Within transition-state theory with Eckart tunneling on CCSD(T)//ωB97X-D3(BJ), the gas-phase ligand-exchange reaction SiHCl<sub>3</sub> + SiH<sub>2</sub>Cl<sub>2</sub> → SiCl<sub>4</sub> + SiH<sub>3</sub>Cl (remark: not checked against measurements) is found to have a log₁₀ of the second-order rate constant (cm³ molecule⁻¹ s⁻¹) in the infinite-pressure limit at 100 °C of -42.5, a log₁₀ of the second-order rate constant (cm³ molecule⁻¹ s⁻¹) in the infinite-pressure limit at 200 °C of -36.6, a log₁₀ of the second-order rate constant (cm³ molecule⁻¹ s⁻¹) in the infinite-pressure limit at 300 °C of -32.7 and a log₁₀ of the second-order rate constant (cm³ molecule⁻¹ s⁻¹) in the infinite-pressure limit at 400 °C of -30.0.
Within transition-state theory with Eckart tunneling on PBE0-D3(BJ)//ωB97X-D3(BJ), the gas-phase silylation Si(CH3)4 + SiH4 → CH3Si(CH3)2SiH3 + CH4 (remark: not checked against measurements) is found to have a log₁₀ of the second-order rate constant (cm³ molecule⁻¹ s⁻¹) in the infinite-pressure limit at 100 °C of -54.3, a log₁₀ of the second-order rate constant (cm³ molecule⁻¹ s⁻¹) in the infinite-pressure limit at 200 °C of -45.4, a log₁₀ of the second-order rate constant (cm³ molecule⁻¹ s⁻¹) in the infinite-pressure limit at 300 °C of -39.6 and a log₁₀ of the second-order rate constant (cm³ molecule⁻¹ s⁻¹) in the infinite-pressure limit at 400 °C of -35.4.
Within transition-state theory with Eckart tunneling on ωB97M-V//ωB97X-D3(BJ), the gas-phase protolysis Rh(C2H4)2Cp + HCl → Rh(C2H4)2Cl + CpH (remark: this method missed its lab check on rates; a lower saddle may exist) is found to have a log₁₀ of the second-order rate constant (cm³ molecule⁻¹ s⁻¹) in the infinite-pressure limit at 100 °C of -28.4, a log₁₀ of the second-order rate constant (cm³ molecule⁻¹ s⁻¹) in the infinite-pressure limit at 200 °C of -25.2, a log₁₀ of the second-order rate constant (cm³ molecule⁻¹ s⁻¹) in the infinite-pressure limit at 300 °C of -23.2 and a log₁₀ of the second-order rate constant (cm³ molecule⁻¹ s⁻¹) in the infinite-pressure limit at 400 °C of -21.7.
the silylation channel of the gas-phase ZrF<sub>4</sub> + SiH<sub>4</sub> reaction leading to Zr(SiH<sub>3</sub>)F<sub>3</sub> + HF was studied in transition-state theory with Eckart tunneling on r²SCAN-D4//ωB97X-D3(BJ) (remark: not checked against measurements), where its log₁₀ of the second-order rate constant (cm³ molecule⁻¹ s⁻¹) in the infinite-pressure limit at 100 °C equals -40.3, its log₁₀ of the second-order rate constant (cm³ molecule⁻¹ s⁻¹) in the infinite-pressure limit at 200 °C equals -33.6, its log₁₀ of the second-order rate constant (cm³ molecule⁻¹ s⁻¹) in the infinite-pressure limit at 300 °C equals -29.5 and its log₁₀ of the second-order rate constant (cm³ molecule⁻¹ s⁻¹) in the infinite-pressure limit at 400 °C equals -26.7.
Within transition-state theory with Eckart tunneling on PBE0-D3(BJ)//ωB97X-D3(BJ) (ωB97X-V for some structures), the gas-phase reaction MoOF4 + C6H5OH → Mo(OC6H5)(OH)F4 (second reactant: a molecular model of a phenolic hydroxyl; surface modeled: an oxidised carbon mask, or a resist) (remark: not checked against measurements) is found to have a log₁₀ of the second-order rate constant (cm³ molecule⁻¹ s⁻¹) in the infinite-pressure limit at 100 °C of -26.7, a log₁₀ of the second-order rate constant (cm³ molecule⁻¹ s⁻¹) in the infinite-pressure limit at 200 °C of -24.4, a log₁₀ of the second-order rate constant (cm³ molecule⁻¹ s⁻¹) in the infinite-pressure limit at 300 °C of -22.8 and a log₁₀ of the second-order rate constant (cm³ molecule⁻¹ s⁻¹) in the infinite-pressure limit at 400 °C of -21.6.
Within transition-state theory with Eckart tunneling on PW6B95-D3(BJ)//ωB97X-D3(BJ), the gas-phase reaction CoCp(CO)2 + Si(OH)(NH2)3 → Co(OSi(NH2)3)(CO)2 + CpH (second reactant: a molecular model of a silanol on nitride; surface modeled: silicon nitride) (remark: not checked against measurements; another of the model's groups binds in the highest saddle, which may lie too low; needs a change of spin, so may be far slower) is found to have a log10 of the HPL rate coefficient (cm³ molecule⁻¹ s⁻¹) on the triplet PES at 100 °C of -26.6, a log10 of the HPL rate coefficient (cm³ molecule⁻¹ s⁻¹) on the triplet PES at 200 °C of -24.2, a log10 of the HPL rate coefficient (cm³ molecule⁻¹ s⁻¹) on the triplet PES at 300 °C of -22.6 and a log10 of the HPL rate coefficient (cm³ molecule⁻¹ s⁻¹) on the triplet PES at 400 °C of -21.4.
Within transition-state theory with Eckart tunneling on PBE0-D3(BJ)//ωB97X-D3(BJ), gas-phase SiH<sub>2</sub>Cl<sub>2</sub> oxidative addition at the iridium center of [Ir(acac)(CO)<sub>2</sub>] affording [Ir(SiH<sub>2</sub>Cl)(acac)Cl(CO)<sub>2</sub>] (acac: acetylacetonate) (remark: the same calculation in ωB97M-V missed its lab check on rates; part of the path wasn't followed, so the barrier may be higher; may be far slower at low pressure) is found to have a log₁₀ of the second-order rate constant (cm³ molecule⁻¹ s⁻¹) in the infinite-pressure limit at 100 °C of -26.4, a log₁₀ of the second-order rate constant (cm³ molecule⁻¹ s⁻¹) in the infinite-pressure limit at 200 °C of -24.1, a log₁₀ of the second-order rate constant (cm³ molecule⁻¹ s⁻¹) in the infinite-pressure limit at 300 °C of -22.5 and a log₁₀ of the second-order rate constant (cm³ molecule⁻¹ s⁻¹) in the infinite-pressure limit at 400 °C of -21.4.
Within transition-state theory with Eckart tunneling on ωB97M-V//ωB97X-D3(BJ), the gas-phase reaction HfCl4 + Si(OOH)(OSiH3)3 → Hf(OOSi(OSiH3)3)Cl3 + HCl (second reactant: a molecular model of a hydroperoxide; surface modeled: silica) (remark: not checked against measurements; another of the model's groups binds in the highest saddle, which may lie too low; overstated, as the saddle lies below the reactants) is found to have a log₁₀ of the second-order rate constant (cm³ molecule⁻¹ s⁻¹) in the infinite-pressure limit at 100 °C of -12.8, a log₁₀ of the second-order rate constant (cm³ molecule⁻¹ s⁻¹) in the infinite-pressure limit at 200 °C of -13.5, a log₁₀ of the second-order rate constant (cm³ molecule⁻¹ s⁻¹) in the infinite-pressure limit at 300 °C of -14.0 and a log₁₀ of the second-order rate constant (cm³ molecule⁻¹ s⁻¹) in the infinite-pressure limit at 400 °C of -14.3.